Simulation summary

| formula | space group | case | method | remark | result |
|---|---|---|---|---|---|
| clean GaN(10-10) slab | - | Cl atom (bonded to Ga of the surface) of reacted Cl2 (split into Cl (on N) and Cl (on Ga)), adsorbed at an areal density of 1.01/nm² | r²SCAN+rVV10 | other products may be lower | bond length Cl-Ga (to the surface) 2.15 Å; height above the adsorbate-free surface's top heavy atom 2.2 Å |
| single Ti adatom at an A step (with a square microfacet) of Mg(0001) | - | - | DFT-PBEsol | the adatom is metastable, as it's lower once it enters or rearranges the surface | energy at the step's foot relative to the terrace -0.919 eV |
| a Si dangling bond (backed by two C and one O) near the interface of SiO2 on 3C-SiC(001) | - | 0.8 Å into the 3C-SiC from interface 2, total charge 0, reaction: Si• + H2 → Si-H + H | LC-ωPBE | one path at one site in one model; the same calculation in HSE06 missed its lab check | forward barrier 1.26 eV; reverse barrier 0.21 eV; reaction energy (final less initial state) 1.04 eV |
| tetragonal Al$_{2}$SbAs | #115 | Sn$_\text{As}$ center, alloy with an ordered atomic arrangement | DFT-HSE06 | - | distance from the Sn atom to its nearest neighbour, Al (charge 0) 2.61 Å; displacement of the Sn atom from the lattice site (charge 0) 0.10 Å; distance from the Sn atom to its nearest neighbour, Al (charge -1) 2.59 Å; displacement of the Sn atom from the lattice site (charge -1) 0.00 Å |
| hydrogen transfer to the surface (SiH$_{3}$N(CH$_{3}$)$_{2}$* → SiH$_{2}$N(CH$_{3}$)$_{2}$* + H*) on Si-terminated NbSi$_{2}$(10-12) with an initial Si adatom density of 13.7 nm⁻² | - | cell cross-section 1.53 nm^2 | r²SCAN+rVV10//rev-vdW-DF2 | the same calculation in rev-vdW-DF2 missed its lab check on clean surfaces' barriers; the layer has a lower arrangement that the search missed; the barrier may be too high, as the path starts above the reactants' lowest state; it binds differently on the clean surface | energy of the transition state less that on the clean surface, both relative to the gas 1.68 eV |
| S-doped InSb (F-43m, 9.0×10²⁰ cm⁻³, 6.25% of Sb sites substituted) | - | non-SOC calculation, ordered array of charge-neutral dopants, undoped r2SCAN+rVV10 cell parameters | LAK on r²SCAN geometries | not checked against measurements | number of free electrons per dopant 1 |
| a-GaZnO (Ga:Zn = 1:2) | - | O atom (bonded to 2 Ga and 1 Zn at 1.82 to 1.95 Å), undefected host, quenched structure no. 3 | DFT-r2SCAN | such values missed their lab check; a learned potential made the glass | quadrupole coupling C_Q of ¹⁷O 4.84 MHz; field-gradient asymmetry η 0.35 |
| Rh(111) (clean surface) | - | ordered monolayer of the carboxylic acid C12H22O2 (R-COOH → RCOO* + ½ H2, R = undec-10-enyl), 4.02 molecules per square nanometre, with 1 in the computational cell | rev-vdW-DF2 | this kind of calculation missed its lab check; such changes were mostly too negative | change in work function on coating -1.16 eV |
| amorphous indium gallium zinc oxide with an atomic ratio of In:Ga:Zn = 3:2:1 | - | Zn atom (bonded to 5 O; 3.85 Å from the defect) at interstitial H (charge -1; as H on metal; nearest metals Zn at 1.6 Å, In at 1.9 Å, In at 2.8 Å, Ga at 3.1 Å and In at 3.4 Å) | DFT-r2SCAN | such values missed their lab check; a learned potential made the glass; usually not the lowest form at this charge; includes a lasting rearrangement of the glass | quadrupole coupling C_Q of ⁶⁷Zn -11.5 MHz; field-gradient asymmetry η 0.17 |
| alpha-bismuth(III) telluride | - | Ti$_\text{Bi}$ center | r²SCAN+rVV10 with HSE06 band edges | such peaks were too low in GaN; this method missed its lab check on levels | emission peak if radiative (hole capture at charge 0) 0.39 eV |
| breaking of the Ge-Si bond in a cluster model of SiGe, GeH$_{2}$F-SiH$_{3}$, on reaction with F⁻ in the aqueous phase | - | extra explicit H2O: 3, etchant: 1 mol/L, pathway: direct, no adduct | LC-ωPBE-D3(BJ)/SMD//B3LYP-D4 | this method missed its lab check; ωB97M-V's barriers for Ge and SiGe are far above those from measured etch rates | Gibbs energy barrier at 25 °C (largest rise from the reactants or any minimum reached first) 164.5 kJ/mol; log10 of the Eyring rate per bond in s⁻¹ (25 °C, 1 mol/L of etchant) -16.0 |
| gas-phase reaction Rh(NH$_{2}$)F$_{5}$ + NH$_{3}$ → Rh(NH$_{2}$)$_{2}$F$_{4}$ + HF | - | - | ωB97X-D3(BJ) | spin-contaminated | reaction entropy at 298 K and 1 bar -5.9 J/(mol K); zero-point contribution to the reaction enthalpy -6.9 kJ/mol |